Task: estimate the r²SCAN+U result for Cs2NaMoF6 [Fm-3m, cubic].
Answer: hole effective density of states (Nv) at room temperature 2.7e+21 cm^-3, VB1–VB2 splitting in the spin channel of the VBM 0.00 eV and energy separation between the spin-up and spin-down valence-band maxima 3.00 eV

Task: estimate the r²SCAN+rVV10 result for CrTeBr [P3m1].
Answer: hole effective density of states (Nv) at room temperature 3.5e+19 cm^-3, VB1–VB2 splitting in the spin channel of the VBM 0.00 eV and energy separation between the spin-up and spin-down valence-band maxima 0.47 eV